Compound; Symmetry; System; Functional; Result
SnCu14Mn; P4/mmm, tetragonal; keeping the MnNi14Sn lattice; DFT (PBEsol); "density of states within about 0.4 eV of the Fermi level 0.369 states/eV per atom; spin polarisation near the Fermi level -21.51 %; largest spin moment on one atom 3.479 μB"
Pd12In3Sn; P4/mmm; on the lattice of Ag12In3Sn; r2SCAN meta-GGA; density of states within about 0.4 eV of the Fermi level 0.789 states/eV per atom